Simulation summary

1. monoclinic NiWO4: r²SCAN ΔHf -2.0 eV/atom [measured: formation enthalpy = -1128 kJ/mol, or -1.9482 eV/atom (298 K)]
2. Sc2Pd3Ga in P-3m1: G₀W₀@r2SCAN G0W0 electron lifetime at 2 eV 5.3 fs, G₀W₀ IMFP for 2 eV electrons 1.15 nm, G₀W₀ IMFP for 5 eV electrons 0.6 nm, τh at 2 eV (G₀W₀) 5.6 fs, hole IMFP at 2 eV (G0W0) 2.8 nm
3. MoNiB2 (molybdenum nickel boride) in Pnma, (001) surface plane, no spin: r²SCAN WF 5.0 eV
4. Li2MgTiO4 (lithium magnesium titanium oxide) in C2: r²SCAN D_calc 3.50 g/cm3, formation energy ΔEcp relative to the most competing phases 27 meV per atom, atomization energy per atom 5.48 eV/atom
5. C5A3 (Ca5Al6O14): r²SCAN bulk modulus 112 GPa
6. CuInSiTe4 in I-4: HSE computed minimum direct band gap 1.94 eV, D_calc 5.34 g/cm3, formation energy ΔEcp relative to the most competing phases 12 meV per atom
7. NaNbO2 (sodium niobium oxide) in P6_3/mmc: HSE computed minimum direct band gap 2.42 eV, computed electronic band gap Eg with SOC included 2.29 eV
8. Ca3SnTe4 in P4/mmm: r²SCAN mean atomic volume 33 Å3/atom
9. ZnBeSi2N4 in Pc, temperature: 300: r²SCAN lattice thermal conductivity κL in the c direction at room temperature from the phonon BTE with the r2SCAN functional 40.84 W m-1 K-1
10. intermetallic FeNi8 in I4/mmm: r²SCAN computed bandgap 0.0 eV
11. Ca3WO6 (calcium tungsten oxide) in R-3: r²SCAN D_calc 4.80 g/cm3, formation energy ΔEcp relative to the most competing phases -59 meV per atom, atomization energy per atom 6.19 eV/atom
12. double perovskite Ba2LuTaO6: r2SCAN+U ΔHf -3.6 eV/atom
13. SrSm2O4 (strontium samarium oxide) in Fd-3m: r²SCAN lattice thermal conductivity along the a axis at room temperature from the Boltzmann transport equation with r2SCAN 11.67 W m-1 K-1, component of the lattice thermal conductivity tensor along b at room temperature (DFT-r2SCAN, BTE) 11.67 W m-1 K-1, lattice thermal conductivity κL in the c direction at room temperature from the phonon BTE with the r2SCAN functional 11.67 W m-1 K-1, mean free path above which phonons carry half of the heat at room temperature (Boltzmann transport, r²SCAN) 134.7 nm, isotropic average of the lattice thermal conductivity tensor at room temperature without isotopic disorder (phonon Boltzmann equation, r2SCAN meta-GGA) 11.88 W m-1 K-1, r2SCAN BTE 4ph share of heat-carrying phonon scattering at room temperature 3.8 %
14. TiNbAlC (titanium niobium aluminum carbide) in P-3m1: r²SCAN mean atomic volume 14 Å3/atom
15. Ta4N5 (tantalum nitride) in I4/m: r2SCAN+rVV10 magnetization M 0.0 μ_B/atom
16. Mg3Fe3(PO4)4 in P1: r2SCANh ΔHf -2.5 eV/atom